[PET-OMat-S (machine-learned potential)] Al₄HfZrC₅ (No. 160), (0001) biaxial strain, ε = -2.4%: energy relative to the unstrained cell = 20.60 meV/atom, mean in-plane stress, positive in tension = -11.91 GPa
[r2SCAN+rVV10] boron nitride (No. 187), (0001) biaxial strain, ε = +4.5%: energy relative to the unstrained cell = 111.9 meV/atom, mean in-plane stress, positive in tension = 41.49 GPa
[EAM (force field)] hcp cobalt metal, +2% [0001] uniaxial strain: energy relative to the unstrained cell = 3.833 meV/atom, uniaxial stress, positive in tension = 5.379 GPa
[MACE-MPA-0 (machine-learned potential)] ScCrH₂ (No. 47), -1% [001] uniaxial strain: energy relative to the unstrained cell = 0.305 meV/atom, uniaxial stress, positive in tension = -0.929 GPa
[PET-MAD-S 1.6 (machine-learned potential)] TiWO₄ (No. 119), (001) biaxial strain, ε = -0.75%: energy relative to the unstrained cell = 2.506 meV/atom, mean in-plane stress, positive in tension = -4.893 GPa
[MACE-MPA-0 (machine-learned potential)] CrMnB8 (C2/m), +2.4% uniaxial strain along [100], other dimensions held: energy relative to the unstrained cell = 8.356 meV/atom, uniaxial stress, positive in tension = 14.61 GPa
[r2SCAN meta-GGA] In₂GaAs₂Sb (No. 8), (100) biaxial strain, ε = -0.8%: energy relative to the unstrained cell = 1.312 meV/atom, mean in-plane stress, positive in tension = -0.911 GPa
[optB88-vdW] MgZnO2 (R-3m), +2.4% biaxial strain in the (0001) plane, other dimensions held: energy relative to the unstrained cell = 13.95 meV/atom, mean in-plane stress, positive in tension = 8.909 GPa